Crystal	Symmetry	Case	Method	Result
CrCS	Pmn2_1	uniaxial strain ε = -1.5% along [001]	DFT (PBEsol)	density of states within about 0.2 eV of the Fermi level 0.634 states/eV per atom; energy relative to the unstrained cell 2.513 meV/atom; uniaxial stress, positive in tension -4.779 GPa
WNbCN	Pmma	-4.5% biaxial strain in (001), no Poisson relaxation	DFT (PBE)	density of states within about 0.2 eV of the Fermi level 0.208 states/eV per atom; energy relative to the unstrained cell 121.4 meV/atom; mean in-plane stress, positive in tension -45.72 GPa
In2CuAgPt4	P4/mmm	-	r2SCAN meta-GGA	density of states within about 0.2 eV of the Fermi level 0.235 states/eV per atom
ordered W0.375Mo0.625	C2	+2.4% (001) biaxial strain	LAK	density of states within about 0.2 eV of the Fermi level 0.483 states/eV per atom
Co2Ru2TiTa	Imm2	-	r2SCAN meta-GGA	density of states within about 0.2 eV of the Fermi level 1.168 states/eV per atom
NiAs-type NiTe	P63/mmc	-3% uniaxial strain along [0001], other dimensions held	DFT-LDA	density of states within about 0.2 eV of the Fermi level 0.584 states/eV per atom; energy relative to the unstrained cell 9.403 meV/atom; uniaxial stress, positive in tension -5.967 GPa
Fe3Mn	P4/mmm	-	DFT-LDA	density of states within about 0.2 eV of the Fermi level 1.180 states/eV per atom; spin polarisation near the Fermi level 39.72 %; largest spin moment on one atom 2.096 μB
ordered NiGe0.5Si0.5	Pmc2_1	+2.4% (001) biaxial strain	DFT (PBEsol)	density of states within about 0.2 eV of the Fermi level 0.317 states/eV per atom; energy relative to the unstrained cell 10.80 meV/atom; mean in-plane stress, positive in tension 5.687 GPa
WTiO5	Amm2	uniaxial strain ε = +3% along [001]	r2SCAN meta-GGA	density of states within about 0.2 eV of the Fermi level 0.051 states/eV per atom; energy relative to the unstrained cell 7.194 meV/atom; uniaxial stress, positive in tension 5.619 GPa
Ag	R-3m	-	DFT-LDA	density of states within about 0.2 eV of the Fermi level 0.284 states/eV per atom; mean Fermi velocity 12.98 10⁵ m/s
TaZrS3Te	P3m1	-	DFT-LDA	density of states within about 0.2 eV of the Fermi level 0.780 states/eV per atom
Co2CaSrO4	I4/mmm	-	RPBE	density of states within about 0.2 eV of the Fermi level 0.706 states/eV per atom; spin polarisation near the Fermi level -73.37 %; largest spin moment on one atom 1.789 μB